Simulation summary

| Compound | Space group | Theory | Result |
|---|---|---|---|
| UAm2N4 | Pbam | DFT-r2SCAN | plasma frequency 1.13 eV; square root of the mean-square Fermi velocity 0.83 ×10⁵ m/s; ρ·λ 36.2 ×10⁻¹⁶ Ω m²; ω_p,min 0.87 eV; largest principal plasma frequency 1.26 eV; electrical resistivity times electron mean free path (ρ·λ) for transport along the best axis 30.3 ×10⁻¹⁶ Ω m² |
| CaCuAl intermetallic | P-62m, #189 | DFT-r2SCAN | plasma frequency 5.04 eV; square root of the mean-square Fermi velocity 6.43 ×10⁵ m/s; ρ·λ 13.8 ×10⁻¹⁶ Ω m²; ω_p,min 4.80 eV; largest principal plasma frequency 5.15 eV; electrical resistivity times electron mean free path (ρ·λ) for transport along the best axis 13.4 ×10⁻¹⁶ Ω m² |
| Pd4AuSb | C2/m | DFT-r2SCAN | plasma frequency 4.95 eV; square root of the mean-square Fermi velocity 5.86 ×10⁵ m/s; ρ·λ 12.8 ×10⁻¹⁶ Ω m²; ω_p,min 4.46 eV; largest principal plasma frequency 5.28 eV; electrical resistivity times electron mean free path (ρ·λ) for transport along the best axis 11.1 ×10⁻¹⁶ Ω m² |
| CaLa2Ga2 | P4/mbm | DFT-r2SCAN | plasma frequency 2.05 eV; square root of the mean-square Fermi velocity 2.38 ×10⁵ m/s; ρ·λ 29.6 ×10⁻¹⁶ Ω m²; ω_p,min 1.74 eV; largest principal plasma frequency 2.55 eV; electrical resistivity times electron mean free path (ρ·λ) for transport along the best axis 19.9 ×10⁻¹⁶ Ω m² |
| LaRhPdGa2 | P4/nmm | DFT-r2SCAN | plasma frequency 3.96 eV; square root of the mean-square Fermi velocity 5.03 ×10⁵ m/s; ρ·λ 17.1 ×10⁻¹⁶ Ω m²; ω_p,min 3.08 eV; largest principal plasma frequency 4.33 eV; electrical resistivity times electron mean free path (ρ·λ) for transport along the best axis 14.3 ×10⁻¹⁶ Ω m² |
| ZrWMn intermetallic | Imma, #74 | DFT-r2SCAN | plasma frequency 3.05 eV; square root of the mean-square Fermi velocity 3.43 ×10⁵ m/s; ρ·λ 18.9 ×10⁻¹⁶ Ω m²; ω_p,min 1.78 eV; largest principal plasma frequency 3.59 eV; electrical resistivity times electron mean free path (ρ·λ) for transport along the best axis 13.6 ×10⁻¹⁶ Ω m² |
| Ba2AuAl4Ge3 | P-4m2 | DFT-r2SCAN | plasma frequency 3.27 eV; square root of the mean-square Fermi velocity 6.18 ×10⁵ m/s; ρ·λ 32.2 ×10⁻¹⁶ Ω m²; ω_p,min 1.50 eV; largest principal plasma frequency 3.86 eV; electrical resistivity times electron mean free path (ρ·λ) for transport along the best axis 23.8 ×10⁻¹⁶ Ω m² |
| Zr5In4Ga | P4/mmm | DFT-r2SCAN | plasma frequency 4.47 eV; square root of the mean-square Fermi velocity 5.59 ×10⁵ m/s; ρ·λ 14.3 ×10⁻¹⁶ Ω m²; ω_p,min 2.42 eV; largest principal plasma frequency 5.20 eV; electrical resistivity times electron mean free path (ρ·λ) for transport along the best axis 10.4 ×10⁻¹⁶ Ω m² |
| BaNiSn3 intermetallic | Pmn21, #31 | DFT-r2SCAN | plasma frequency 1.78 eV; square root of the mean-square Fermi velocity 3.59 ×10⁵ m/s; ρ·λ 61.6 ×10⁻¹⁶ Ω m²; ω_p,min 1.46 eV; largest principal plasma frequency 1.93 eV; electrical resistivity times electron mean free path (ρ·λ) for transport along the best axis 51.4 ×10⁻¹⁶ Ω m² |
| Mg2Ag3Sn | P2/m | DFT-r2SCAN | plasma frequency 5.11 eV; square root of the mean-square Fermi velocity 9.24 ×10⁵ m/s; ρ·λ 18.8 ×10⁻¹⁶ Ω m²; ω_p,min 4.56 eV; largest principal plasma frequency 5.63 eV; electrical resistivity times electron mean free path (ρ·λ) for transport along the best axis 16.0 ×10⁻¹⁶ Ω m² |
| ordered CaHf0.5Ti0.5P2 | P2/m, #10 | DFT-r2SCAN | plasma frequency 2.11 eV; square root of the mean-square Fermi velocity 4.92 ×10⁵ m/s; ρ·λ 56.2 ×10⁻¹⁶ Ω m²; ω_p,min 1.80 eV; largest principal plasma frequency 2.38 eV; electrical resistivity times electron mean free path (ρ·λ) for transport along the best axis 45.0 ×10⁻¹⁶ Ω m² |
| lanthanum tungsten oxide (LaW4O12) | Im-3m, #229 | r2SCAN+U | plasma frequency 4.68 eV; square root of the mean-square Fermi velocity 7.52 ×10⁵ m/s; ρ·λ 17.0 ×10⁻¹⁶ Ω m²; spin polarization P of the electric current 19 % |
| PrZn5 intermetallic | P6/mmm, #191 | DFT-r2SCAN | plasma frequency 4.29 eV; square root of the mean-square Fermi velocity 6.05 ×10⁵ m/s; ρ·λ 17.4 ×10⁻¹⁶ Ω m²; ω_p,min 3.99 eV; largest principal plasma frequency 4.83 eV; electrical resistivity times electron mean free path (ρ·λ) for transport along the best axis 14.5 ×10⁻¹⁶ Ω m² |
| PaH2Te | Pmmn, #59 | DFT-r2SCAN | plasma frequency 0.53 eV; square root of the mean-square Fermi velocity 1.58 ×10⁵ m/s; ρ·λ 316 ×10⁻¹⁶ Ω m²; ω_p,min 0.27 eV; largest principal plasma frequency 0.64 eV; electrical resistivity times electron mean free path (ρ·λ) for transport along the best axis 235 ×10⁻¹⁶ Ω m² |
| ordered In0.5Ga0.5 | C2/m, #12 | DFT-r2SCAN | plasma frequency 8.92 eV; square root of the mean-square Fermi velocity 13.3 ×10⁵ m/s; ρ·λ 8.62 ×10⁻¹⁶ Ω m²; ω_p,min 8.37 eV; largest principal plasma frequency 9.54 eV; electrical resistivity times electron mean free path (ρ·λ) for transport along the best axis 7.86 ×10⁻¹⁶ Ω m² |
| strontium palladium tin arsenide (Sr2Pd4SnAs3) | P-4m2, #115 | DFT-r2SCAN | plasma frequency 4.31 eV; square root of the mean-square Fermi velocity 5.27 ×10⁵ m/s; ρ·λ 14.6 ×10⁻¹⁶ Ω m²; ω_p,min 3.69 eV; largest principal plasma frequency 4.59 eV; electrical resistivity times electron mean free path (ρ·λ) for transport along the best axis 13.1 ×10⁻¹⁶ Ω m² |